* wurtzite GaN with Zn on 25% of the cation sites and Si on 25% of the cation sites, stress-free, one quasi-random Ga24Zn12Si12N48 cell: r2SCAN+rVV10 mean Born effective charge of Ga (perpendicular to c) 2.69 e, mean Born effective charge of Ga (along c) 2.80 e, mean Born effective charge of Zn (perpendicular to c) 1.89 e, mean Born effective charge of Zn (along c) 2.02 e, mean Born effective charge of Si (perpendicular to c) 3.17 e, mean Born effective charge of Si (along c) 3.26 e
* wurtzite GaN with Lu on 8.33% of the cation sites, (0001) film at +2% biaxial strain, one quasi-random Ga44Lu4N48 cell: r2SCAN+rVV10 mean Born effective charge of Ga (perpendicular to c) 2.68 e, mean Born effective charge of Ga (along c) 2.79 e, mean Born effective charge of Lu (perpendicular to c) 2.78 e, mean Born effective charge of Lu (along c) 3.30 e, mean Born effective charge of N (perpendicular to c) -2.69 e, mean Born effective charge of N (along c) -2.83 e
* wurtzite GaN doped with 8.33% In on the cation sites, (0001) growth plane, +2% biaxial strain, disorder represented by a single quasi-random Ga44In4N48 supercell: r2SCAN+rVV10 mean Born effective charge of Ga (perpendicular to c) 2.68 e, mean Born effective charge of Ga (along c) 2.79 e, mean Born effective charge of In (perpendicular to c) 2.77 e, mean Born effective charge of In (along c) 2.96 e, mean Born effective charge of N (perpendicular to c) -2.69 e, mean Born effective charge of N (along c) -2.80 e
* GaN:As (wurtzite, 2.08% of anion sites substituted), Ga48N47As periodic cell, no epitaxial constraint, relaxed lattice: r2SCAN+rVV10 mean Born effective charge of Ga (perpendicular to c) 2.64 e, mean Born effective charge of Ga (along c) 2.78 e, mean Born effective charge of N (perpendicular to c) -2.66 e, mean Born effective charge of N (along c) -2.80 e, mean Born effective charge of As (perpendicular to c) -1.39 e, mean Born effective charge of As (along c) -1.60 e
* wurtzite Ga0.75Sc0.25N doped with 2.08% La on the cation sites, fully relaxed Ga35Sc12LaN48 supercell, one special quasi-random structure: r2SCAN+rVV10 mean Born effective charge of Ga (perpendicular to c) 2.70 e, mean Born effective charge of Ga (along c) 2.79 e, mean Born effective charge of Sc (perpendicular to c) 3.04 e, mean Born effective charge of Sc (along c) 3.31 e, mean Born effective charge of La (perpendicular to c) 3.84 e, mean Born effective charge of La (along c) 4.17 e
* wurtzite GaN doped with 33.3% Gd on the cation sites, (0001) growth plane, +3% biaxial strain, disorder represented by a single quasi-random Ga32Gd16N48 supercell: r2SCAN+rVV10 mean Born effective charge of Ga (perpendicular to c) 2.78 e, mean Born effective charge of Ga (along c) 2.81 e, mean Born effective charge of Gd (perpendicular to c) 3.15 e, mean Born effective charge of Gd (along c) 3.60 e, mean Born effective charge of N (perpendicular to c) -2.90 e, mean Born effective charge of N (along c) -3.07 e
* wurtzite GaN with Zn on 25% of the cation sites and W on 8.33% of the cation sites, stress-free, one quasi-random Ga32Zn12W4N48 cell: r2SCAN+rVV10 (remark: the gap is narrow, which makes responses unsure) mean Born effective charge of Ga (perpendicular to c) 2.75 e, mean Born effective charge of Ga (along c) 2.87 e, mean Born effective charge of W (perpendicular to c) 3.43 e, mean Born effective charge of W (along c) 4.07 e, mean Born effective charge of Zn (perpendicular to c) 1.96 e, mean Born effective charge of Zn (along c) 2.09 e
* wurtzite-type GaN, at zero stress: r2SCAN+rVV10 mean Born effective charge of Ga (perpendicular to c) 2.63 e, mean Born effective charge of Ga (along c) 2.77 e, mean Born effective charge of N (perpendicular to c) -2.63 e, mean Born effective charge of N (along c) -2.77 e